r²SCAN gives orthorhombic CoZn₂In [Pnma, #62] a formation energy per atom of -0.02 eV atom⁻¹.
r²SCAN gives tetragonal Th₂Co₂In [P4/mbm, #127] a formation energy per atom of -0.25 eV atom⁻¹.
r2SCAN+rVV10 predicts that orthorhombic InTe₂ [Pmma, #51] has a formation energy per atom of -0.33 eV atom⁻¹.
r²SCAN gives tetragonal ZnFe₂S₄ [I4̄, #82] a formation energy per atom of -0.62 eV atom⁻¹.
r²SCAN predicts that tetragonal CrFeNi₂ [P4/mmm, #123] has a formation energy per atom of -0.03 eV atom⁻¹.
r2SCAN+rVV10 gives triclinic GaSnTaO₆ [P1̄, #2] a formation energy per atom of -2.46 eV atom⁻¹.
r²SCAN gives cubic Hg₂SiSF₆ [Fd3̄m, #227] a formation energy per atom of -2.23 eV atom⁻¹.
r²SCAN predicts that La2SiO4 [P21] has a formation energy per atom of -3.33 eV atom⁻¹.